Simulation summary

Compound & Symmetry & Theory & Result \\
\hline
tetragonal Cu3Tl4F10 & #139 & r2SCAN+U & largest spin moment within a sphere 0.82 μB \\
hexagonal BiBa2Na2Sb & #187 & r2SCAN with spin–orbit coupling & valence spin splitting 0.00 meV; conduction spin splitting 0.00 meV; conduction spin splitting coefficient α 0.08 eV Å \\
tetragonal Al2Co & #139 & DFT-r2SCAN & electrons per atom (filled shells, Co 3d) 8.0; band centre from the Fermi level (filled shells, Co 3d) -2.99 eV; electrons per atom (filled shells, Al 3p) 2.3; band centre from the Fermi level (filled shells, Al 3p) -5.10 eV \\
ZnMoO4 & C2/c & r2SCAN+rVV10 & hole mass (at 20° from the normal to the bc plane) 1.1 m_e; hole mass (at 20° from c) 1.6 m_e; hole mass (along b) 6.9 m_e \\
cubic Ag4SO4Te & #198 & DFT-r2SCAN & theoretical least direct gap with spin-orbit coupling 1.29 eV \\
MgCo2IrC & P4/mmm & DFT-r2SCAN & volume 11.9 Å³ per atom \\
cubic GaRuNiSc & #216 & DFT-r2SCAN & plasma frequency 2.86 eV; rms Fermi velocity 4.47 ×10⁵ m/s; resistivity times mean free path 30.7 ×10⁻¹⁶ Ω m² \\
monoclinic Mo4EuK5O16 & #10 & DFT-HSE06 & theoretical least direct gap 3.16 eV \\
tetragonal IrCaGeSi2 & #107 & DFT-r2SCAN & absorption of a small sphere in water (400 to 700 nm) 17 μm²/μm³; absorption of a small sphere in water (700 to 1350 nm) 5.2 μm²/μm³ \\
rhombohedral GaZn2MgY4 & #166 & DFT-r2SCAN & unscreened plasma energy of free electrons 3.25 eV; least unscreened plasma energy over polarisations 3.17 eV; lowest plasmon 12.84 eV; sunlight absorbed by an opaque piece 48 %; daylight through a 10 nm film 21 %; width of hyperbolic range 0.00 eV \\
Sc2Au4ZnIn & R-3m & DFT-r2SCAN & mean Bader basin volume (Sc) 10.6 Å³; mean Bader basin volume (Au) 23.6 Å³; mean Bader basin volume (Zn) 13.0 Å³; mean Bader basin volume (In) 17.9 Å³ \\
orthorhombic ZnIr4Ti3 & #51 & DFT-r2SCAN & interband ε2 (0.5 eV) 49; interband ε2 (0.75 eV) 32; interband ε2 (1 eV) 30; interband ε2 (1.25 eV) 27; interband ε2 (1.5 eV) 24; interband ε2 (2 eV) 25 \\